Crystal	Symmetry	Case	Method	Result
pyrochlore lutetium stannate	-	zirconium substitutional on lutetium (Zr_Lu), at the chemical potential limit most favorable to the defect	r2SCAN with HSE06 band edges	defect formation energy E^f for a mid-gap Fermi level 0.08 eV
hexagonal TiNbGaC	P-6m2, No. 187	(10-11) surface, terminated by half a plane of C over Ga and Nb	r2SCAN meta-GGA	vacuum work function 4.34 eV